First-principles data

When Au1 Nb1 Zr2 (P4/mmm) is calculated with SCAN, the average volume per atom is 19.6 A^3/atom.